HSE06 predicts that a BaUSi2O8(010) slab (Cmcm) (O-terminated, with Ba beneath, from the bulk band edges) has an ionization energy of 7.74 eV. HSE06 on a learned potential's paths predicts that interstitial In diffusion in InSbS3 (Pnma) (ion charge: 3, path: the easiest) has a migration energy barrier of 0.44 eV.